Simulation summary

Formula  Symmetry  Case  Functional  Bulk modulus [GPa]
Hf3 O16 V4  P-1, #2  non-spin-polarized  r2SCAN+U  141
LiMg2AlO4  Cmmm  -  r2SCAN+rVV10  167
Cd1 Cu2 Ge1 S1 Te3  Cm, #8  -  r2SCAN+rVV10  59
Al1 Si5 Sr1  Pnma, #62  -  r²SCAN  76
Cs4 Pr2 S4 Se3  P2, #3  -  r²SCAN  30
Au1 Pt4 Sb4 Sn1 Y5  I-4, #82  -  r²SCAN  101
Ta2WB2  P4/mbm  -  r²SCAN  306
Be1 Ru1 Si1  Fdd2, #43  -  r²SCAN  232
AgZnIn4  I422  -  r²SCAN  55
ZnSc9N10  P4/m  -  r²SCAN  207
Dy1 Mg1 Ni4  F-43m, #216  -  r²SCAN  137
Ba1 Ge1 N5 P1 Sn1  P2_12_12_1, #19  -  r2SCAN+rVV10  117